Simulation summary

Pt2CuAl [Pmmm, no. 47]; PBEsol; formation energy: -0.70 eV atom⁻¹
MgS (magnesium sulfide) [P4_2/mnm, no. 136], (110)-plane biaxial strain: -1%; PBEsol; lowest optical phonon frequency at Γ (imaginary shown as negative): 35.93 cm⁻¹; κl,avg (300 K): 12.94 W m⁻¹ K⁻¹; lattice thermal conductivity perpendicular to the c axis at 300 K: 11.77 W m⁻¹ K⁻¹; c-axis phonon thermal conductivity κph at T = 300 K: 15.28 W m⁻¹ K⁻¹; lattice thermal conductivity (κxx + κyy + κzz)/3 at 300 K with one isotope per element: 13.24 W m⁻¹ K⁻¹